(110) Zr$_{2}$NbBi surface (P4/mmm, no. 123), 12.9 Å thick layer
functional: AM05
work function: 3.71 eV